First-principles data

a free-standing (-101) film of 8 cation layers cut from monoclinic (P21/c) HfO2, with 3 HCl taken up on each face per 35 Å² cell by r2SCAN on r2SCAN+rVV10 geometries (remark: not checked against measurements) => γ_surf (mean of both faces, relative to the crystal and free HCl at 0 K) -0.15 J m⁻², relative energy ΔE taking the bulk m-phase (P21/c) and isolated HCl at 0 K as zero -39.5 meV per cation, integral adsorption energy per HCl, starting from the uncovered film (negative for exothermic uptake) -1.271 eV
a free-standing (101) film of 5 cation layers cut from tetragonal (P42/nmc) Hf0.5Zr0.5O2, indexed on a 3.6 × 3.6 × 5.2 Å cell, Hf and Zr in alternate planes, with 3 HCl taken up on each face per 45 Å² cell by PBEsol on r2SCAN+rVV10 geometries (remark: not checked against measurements; it may have no barrier to the lower form; only metastable) => γ_surf (mean of both faces, relative to the crystal and free HCl at 0 K) -0.15 J m⁻², relative energy ΔE taking the bulk m-phase (P21/c) and isolated HCl at 0 K as zero 65.0 meV per cation, integral adsorption energy per HCl, starting from the uncovered film (negative for exothermic uptake) -1.280 eV
substrate-free ZrO2 film 4 cation layers thick, cut parallel to the (010) plane of the antipolar Pbca crystal, clean slab, indexed to a 10.1 × 5.3 × 5.1 Å bulk cell by PBEsol on r2SCAN+rVV10 geometries (remark: not checked against measurements) => γ_surf (mean of both faces) 1.54 J m⁻², energy measured from that of the bulk P21/c monoclinic structure 656.6 meV per cation, polymorph energy of the bulk from which the slab was cut, measured from the monoclinic (P21/c) bulk 41.0 meV per cation, absolute electrostatic potential energy difference between the vacuum regions on either side of the slab 0.00 eV